First-principles data

We ran HSE06 with spin-orbit coupling on Ag2HgSnSe2S2 [C2, no. 5] and found that its HSE06 lowest direct band gap minus fundamental band gap, both including spin–orbit coupling is 0.00 eV.

We ran HSE06 with spin-orbit coupling on 2H-SiC [P6_3mc, no. 186] and found that its HSE06 lowest direct band gap minus fundamental band gap, both including spin–orbit coupling is 1.94 eV.